Within LDA, layered hexagonal (held flat) AlN with Sc on 16.7% of the cation sites, with the dopants filling whole columns along c (stress-free, Al40Sc8N48 cell) is found to have an a-axis lattice constant of 3.333 Å and a c-axis lattice constant of 4.200 Å.
wurtzite AlN with In on 25% of the cation sites, with the dopants confined to every second basal plane (stress-free, Al36In12N48 cell) was studied in LDA (remark: not checked against measurements), where its a-axis lattice constant equals 3.185 Å and its c-axis lattice constant equals 5.161 Å.
Be/Ti co-substituted wurtzite GaN with cation-site fractions of 12.5% Be and 12.5% Ti (zero stress, one Ga36Be6Ti6N48 special quasirandom structure (SQS)) was studied in PBEsol (remark: not checked against measurements), where its a-axis lattice constant equals 3.157 Å and its c-axis lattice constant equals 5.093 Å.
AlN:B (16.7 cat%), layered hexagonal structure with the layers fixed flat (-1% biaxial strain relative to the wurtzite phase's (0001) plane, one Al40B8N48 SQS cell) was studied in r2SCAN+rVV10 (remark: not checked against measurements), where its a-axis lattice constant equals 2.988 Å and its c-axis lattice constant equals 4.909 Å.
Within r2SCAN+rVV10, AlN:Sc (41.7 cat%), layered hexagonal structure with the layers fixed flat (0% biaxial strain relative to the wurtzite phase's (0001) plane, one Al28Sc20N48 SQS cell) (remark: not checked against measurements) is found to have an a-axis lattice constant of 3.308 Å and a c-axis lattice constant of 4.486 Å.
Within r²SCAN, wurtzite Al0.75Sc0.25N with Zn on 2.08% of the cation sites and Si on 2.08% of the cation sites (stress-free, one quasi-random Al34Sc12SiZnN48 cell) (remark: not checked against measurements) is found to have an a-axis lattice constant of 3.219 Å and a c-axis lattice constant of 5.025 Å.
Within r²SCAN, layered hexagonal (held flat) AlN with Dy on 16.7% of the cation sites (stress-free, one quasi-random Al40Dy8N48 cell) (remark: not checked against measurements) is found to have an a-axis lattice constant of 3.413 Å and a c-axis lattice constant of 4.369 Å.
rock-salt Al0.83Sc0.17N doped with 16.7 at.% Ga (cation basis) (zero stress, one Al32Sc8Ga8N48 special quasirandom structure (SQS)) was studied in r²SCAN, where its a-axis lattice constant equals 4.161 Å.
wurtzite Al0.67Sc0.33N with substitutional Ti (4.17% of cations) and substitutional C (4.17% of anions) (zero stress, one Al30Sc16Ti2C2N46 special quasirandom structure (SQS)) was studied in PBEsol (remark: not checked against measurements), where its a-axis lattice constant equals 3.292 Å and its c-axis lattice constant equals 4.934 Å.
Within PBEsol, wurtzite AlN with Zn on 4.17% of the cation sites and Hf on 4.17% of the cation sites (stress-free, one quasi-random Al44Zn2Hf2N48 cell) (remark: not checked against measurements) is found to have an a-axis lattice constant of 3.139 Å and a c-axis lattice constant of 5.004 Å.
a periodic (110) heterostructure of rutile-structured TiO2 and SiO2 (2 and 2 cation planes in turn, stress-free, space group Pmma, the ideal rutile cell's axes a ≤ b) was studied in r2SCAN+rVV10 (remark: not checked against measurements), where its a-axis lattice constant equals 4.410 Å, its unit-cell edge length b equals 4.410 Å, its c lattice parameter equals 2.806 Å, its Vf.u. equals 27.28 Å³ and its maximum lattice angle deviation from 90° equals 0.4 deg.
wurtzite GaN with Zn on 16.7% of the cation sites and Nb on 8.33% of the cation sites (stress-free, one quasi-random Ga36Zn8Nb4N48 cell) was studied in r²SCAN (remark: not checked against measurements), where its a-axis lattice constant equals 3.222 Å and its c-axis lattice constant equals 5.215 Å.
Within LDA, Hf0.25Zr0.75O2 in the polar orthorhombic phase (space group Pca2_1, No. 29) with uncompensated V_O on 6.25% of O sites (zero stress, one Zr24Hf8O60 special quasirandom structure (SQS)) (remark: not checked against measurements) is found to have an a-axis lattice constant of 5.200 Å, a cell parameter b of 5.009 Å and a c-axis lattice constant of 4.988 Å.
Within r²SCAN, Sr/Zr co-substituted wurtzite GaN with cation-site fractions of 25% Sr and 25% Zr (zero stress, one Ga24Sr12Zr12N48 special quasirandom structure (SQS)) (remark: not checked against measurements) is found to have an a-axis lattice constant of 3.512 Å and a c-axis lattice constant of 5.397 Å.
Within r2SCAN+rVV10, wurtzite GaN with Y on 33.3% of the cation sites ((0001) film at -1% biaxial strain, one quasi-random Ga32Y16N48 cell) (remark: not checked against measurements) is found to have an a-axis lattice constant of 3.364 Å and a c-axis lattice constant of 5.356 Å.
Within HSE06, wurtzite BeO containing 16.7 at.% zinc relative to total cations (zero stress, one Be40Zn8O48 special quasirandom structure (SQS)) (remark: not checked against measurements) is found to have an a-axis lattice constant of 2.782 Å and a c-axis lattice constant of 4.505 Å.